DFT results

trimanganese tetroxide (I41/amd, #141) | r2SCAN+U (remark: without scattering by spins) | κ_ph,a (300 K, r2SCAN+U BTE): 15.66 W m-1 K-1 | κ_lat,b (300 K, BTE, r²SCAN+U): 15.66 W m-1 K-1 | κ_L along c at 300 K (r2SCAN+U, phonon BTE): 8.43 W m-1 K-1 | largest principal value of the r2SCAN+U BTE lattice thermal conductivity tensor at 300 K: 15.66 W m-1 K-1 | r2SCAN+U BTE mean phonon thermal conductivity at 300 K neglecting phonon-isotope scattering: 13.26 W m-1 K-1; vs experimental value: thermal conductivity = 7.23 W/(m K) (ceramic, 310.9 K, bulk density 4.21 g/cm3, not fully dense), thermal conductivity = 7.23 W/(m K) (ceramic, 310.9 K, bulk density 4.21 g/cm3)
Th2S3-type titanium sesquioxide | DFT-r2SCAN | mass per unit volume: 5.30 g/cm³ | decomposition energy ΔE_d (compound minus competing phases): -20 meV atom⁻¹ | cohesive energy E_c: 6.74 eV/atom; vs experimental value: Ti2O3 (R-3c): density = 4468 kg/m³, cohesive energy = 6.641 eV per atom (heats of formation)
chalcopyrite zinc tin arsenide | AMSET without the carriers' screening of phonons (r2SCAN's bands fitted to HSE06's, with spin-orbit coupling) | AMSET thermopower at n = 10¹⁹ cm⁻³ and T = 900 K: -146 uV/K | Fröhlich scattering rate for electrons in the pristine material at 900 K: 14.3 per ps | polar optical phonon (POP) fraction of intrinsic electron scattering at 900 K: 86 %
CuGePSe (R3m, #160) | DFT-r2SCAN | electron–phonon coupling constant times mean square phonon energy (r2SCAN, including any spin–orbit correction): 91 meV² | logarithmic average phonon frequency ω_log in r2SCAN, including any spin-orbit correction: 15.6 meV